First-principles data

Ag3HfRh8 [P3m1]
functional: GGA-PBEsol
E_form: 0.00 eV/atom

Ca2FeRu3Si2P2 [Ima2]
functional: GGA-PBEsol
E_form: -0.84 eV/atom

9R-BaSiO3
functional: BLYP
E_form: -2.86 eV/atom
expt.: BaSiO3 (orthorhombic, P212121): formation enthalpy = -1608 kJ/mol, or -3.333 eV/atom

Ag5Si [C2/m]
functional: WC
remark: doubtful: it includes the strain energy of another functional's geometry
E_form: 0.07 eV/atom

PdAuSn6 [R-3]
functional: optPBE-vdW
remark: doubtful: it includes the strain energy of another functional's geometry
E_form: -0.10 eV/atom

LaIrAg [Imma]
functional: r²SCAN+SOC
remark: doubtful: it includes the strain energy of another functional's geometry
E_form: -0.40 eV/atom

GeTeS4 [P2/m]
functional: DFT-LDA
remark: doubtful: it includes the strain energy of another functional's geometry
E_form: -0.18 eV/atom

Al4PAsBiSb [Pm]
functional: vdW-DF3-opt2
remark: doubtful: it includes the strain energy of another functional's geometry
E_form: -0.25 eV/atom

BaIn2Te4 [I422]
functional: PET-OMat-S (machine-learned potential)
E_form: -0.78 eV/atom

Mg2HgZnTe4 [R3m]
functional: PET-OMat-S (machine-learned potential)
E_form: -0.58 eV/atom

Sr2W3O8 [C2/m]
functional: r2SCAN meta-GGA
E_form: -2.42 eV/atom

ZrRhP [Pnma]
functional: HSE06 hybrid DFT
E_form: -1.55 eV/atom